Computed values

formula & space group & system & functional & calculated E_gap [eV] \\
\hline
tetragonal BiMnO4 & I4_1/amd, no. 141 & spins parallel & DFT-HSE06 & 0.48 \\
tetragonal Al2Nb3 & P4/mbm, no. 127 & at 5 GPa & WC & 0.00 \\